| compound | symmetry | case | theory | remark | result |
|---|---|---|---|---|---|
| Ge-doped rutile TiO<sub>2</sub> (2 Ge replacing Ti in 8 formula units) | - | one quasi-random cell, stress-free, space group Imm2, the ideal rutile cell's axes a ≤ b, single domain at 0 K and fixed strain | LDA | the same calculation in r2SCAN+rVV10 missed its lab check; a very soft mode makes the permittivity uncertain along one axis; functionals disagree on whether it's polar; undoped rutile TiO2 comes out much too soft | lowest principal static permittivity 68.1; middle principal static permittivity 327; highest principal static permittivity 374 |
| orthorhombic Nb<sub>2</sub>B<sub>3</sub> | Cmcm | - | r2SCAN | not checked against measurements | squared Drude plasma energy (along a) 32.4 eV²; squared Drude plasma energy (along b) 23.1 eV²; squared Drude plasma energy (along c) 40.8 eV² |
| amorphous In-Ga-Zn oxide (In:Ga:Zn = 2:1:2) | - | In atom (bonded to 5 O; 3.82 Å from the defect) at interstitial H (charge -1; as H on metal; nearest metals Zn at 1.8 Å, In at 1.9 Å, Zn at 2.4 Å, In at 3.3 Å and Zn at 3.4 Å) | LAK on r2SCAN geometries | such values missed their lab check, which had only other elements; a learned potential made the glass; usually not the lowest form at this charge | quadrupole coupling C_Q of ¹¹⁵In 188 MHz |
| beta-Si<sub>3</sub>N<sub>4</sub> (0001) with 6.0 OH and 6.0 NH groups per nm² | - | reaction N-H* + hexyne → N-(hexyne·H)* (hexyne = 3-hexyne), 1.50 nm² cell | optB88-vdW//r2SCAN+rVV10 | not checked against measurements; the slab has a lower form | reaction energy (from the separated reactants to the adsorbed products) -0.42 eV |
| Nb-doped Σ11 (113)[1-10] symmetric tilt grain boundary in bcc Mo | - | substituting for Mo 3.1 Å from the boundary plane, one solute atom per 0.99 nm² | r2SCAN | this method missed its lab check | segregation energy from a substitutional site in bulk Mo (negative if bound) -0.06 eV |
| clean Si(001)-2x1, one As in the nearest non-bonded like site of the top layer | - | reaction BH3(g) → BH2* + H* (dissociative adsorption) at the two atoms of one dimer (bare Si and bare Si), 2.36 nm² cell | RPBE//r2SCAN+rVV10 | r2SCAN+rVV10 missed its lab check on barriers | activation barrier (from the adsorbed state) 0.06 eV; transition-state energy (relative to the separated reactants) -1.62 eV; reverse barrier 0.06 eV |
| hydroxylated m-HfO<sub>2</sub>(-111) (2.3 terminal OH nm⁻², 2.3 bridging OH nm⁻²) | - | reaction O-H* + SiMe3(NEt2) → O-SiMe3* + HNEt2 (first ligand exchange), 1.31 nm² cell | HSE06-D3(BJ)//r2SCAN+rVV10 | r2SCAN+rVV10 missed its lab check on barriers; a lower path may exist | activation barrier (from the adsorbed state) 0.86 eV; transition-state energy (relative to the separated reactants) -0.34 eV; reverse barrier (from the adsorbed products) 1.17 eV; overall barrier (largest rise from any state to a later one, desorption included) 0.86 eV |
| cubic elemental rhodium | Fm-3m | free-standing 0.67 nm thick (110) film, 5 atomic layers, with 9.8 Cl atoms/nm² adsorbed in an ordered layer on the top face, 300 K, current along [001] | RPBE on rescaled r2SCAN geometries | not checked against measurements; functionals differ widely on its moments; the adsorbed atoms are so close that they probably repel and overlap | ballistic conductance per width 11.8 G₀/nm; ballistic conductance per cross-sectional area 1.34 ×10¹⁵ S/m²; ratio to the bulk's ballistic conductance per area 0.577; ratio to the bulk's conductivity (at the same constant relaxation time) 0.257; share of the ballistic conductance in the majority spin channel 48 %; ratio to the clean film's ballistic conductance (along the same crystal direction) 0.864 |
| entrance-channel complex of the protolysis NbCl5(g) + (CH3)2NNH2(g) → Nb(CH3N(CH3)NH)Cl4(g) + HCl(g) | - | spin singlet | ωB97X-D3(BJ) | - | entropy at 298 K and 1 bar relative to the separated reactants -172.2 J/(mol K); total Hirshfeld charge on the first reactant's atoms -0.20 e |
| Si<sub>2</sub>Cl<sub>6</sub> adspecies on the Si-terminated (011) surface of PtSi (cell axes b < a < c) | - | - | detailed balance with unit sticking on rev-vdW-DF2 | this method missed its lab check on binding energies | log10 of the desorption rate constant in s⁻¹ (200 °C) 12.1; log10 of the desorption rate constant in s⁻¹ (300 °C) 12.9; log10 of the desorption rate constant in s⁻¹ (400 °C) 13.4 |
| Si(110), with one H on each top Si atom | - | methylsilane adsorbed, 1.25 nm² cell | r2SCAN+rVV10 | - | shortest distance from the molecule's Si to the surface's H 3.09 Å |
| adatom-bearing Co(0001) | - | reaction Co* + 3 PF3(g) → Co(PF3)3(g) at the added Co atom (originally bonded to 3 Co), 1.31 nm² cell | RPBE//r2SCAN+rVV10 | not checked against measurements | overall reaction energy per atom removed -0.19 eV |
| amorphous In-Ga-Zn-O (In:Ga:Zn = 2:1:1) | - | Ga atom (neighbours O at 1.82, 1.83, 1.84 and 1.89 Å; nearest metal Zn at 3.01 Å), defect-free, quenched sample 3 | LAK ΔSCF on r2SCAN geometries | not checked against measurements; a learned potential made the glass | core-level Ga 2p binding-energy shift (relative to its element's mean in the defect-free film) -0.22 eV |
| α-cristobalite SiO2(101) with 4.9 single silanols per nm² | - | band of the Si-O stretch of OH bonded to Si (mixed with the bend of OH bonded to Si; motion of the slab's own bonds; 4 modes per cell) at the reacting site before the step O-H* + Hf(MeCp)2Me(OMe) → O-Hf(MeCp)2(OMe)* + CH4, 1.6 nm² cell | rev-vdW-DF2 | - | mean length of the stretching bonds 1.644 Å |
| reaction Ru(PhEt)(chd)(g) + 1/9 (CH3)3CNH2(g) → Ru(s) + 43/9 CH3CCH(g) + 1/9 HCN(g) | - | PhEt: ethylbenzene, chd: 1,3-cyclohexadiene | rev-vdW-DF2 | this method missed its lab check, putting depositions too far uphill | electronic reaction energy 8.32 eV; reaction free energy with each gas at 1 bar (200 °C) 4.29 eV; reaction free energy with each gas at 1 bar (300 °C) 3.55 eV; reaction free energy with each gas at 1 bar (400 °C) 2.81 eV |
| a-InGaZnO<sub>4</sub> (cooling rate 270 K/ps) | - | In atom (neighbours O at 2.06, 2.09, 2.09, 2.18 and 2.51 Å; nearest metal Zn at 3.03 Å; 3.67 Å from the defect) at an O vacancy (charge +1; the missing O was bonded to 1 In and 2 Ga; nearest metals Ga at 1.5 Å, Ga at 1.7 Å, In at 2.4 Å, In at 3.4 Å and In at 3.7 Å) | HSE06 on r2SCAN geometries | a learned potential made the glass; this form is never the stable one in HSE06 | net s spin on the atom (in its PAW sphere) 0.001 electrons; net p spin on the atom (in its PAW sphere) 0.000 electrons; net d spin on the atom (in its PAW sphere) 0.000 electrons |